amorphous SiO2 with a surface OH density of 4.1 nm⁻², etch step (*O)Si(OH)3 + H2O(g) → *OH + Si(OH)4(g) (H2O breaking the last Si-O back bond; once the site has reacted with 2 H2O), at the Si that starts bonded to O at 1.61, O at 1.61, O at 1.63 and O at 1.65 Å, whose 1.63 Å bond breaks, 1.45 nm² cell | HSE06-D3(BJ)//r2SCAN+rVV10 with a ωB97M-V cluster correction (remark: not checked against measurements; a better way to the gas may need less; one patch of a glass that a learned potential made; one site of one small amorphous model; the surface is metastable, as it has a lower form) | energy required to desorb the volatile reaction product: 1.40 eV